Computed values

We ran r²SCAN with semicore states on an O atom (bonded to 2 Ga at 1.77 to 1.80 Å) in amorphous InGaZnO$_{4}$ with a low mass density of 5.24 g cm⁻³ (pristine, quenched model 5) (remark: such values missed their lab check; a learned potential made the glass) and found that its ¹⁷O C_Q is 5.06 MHz.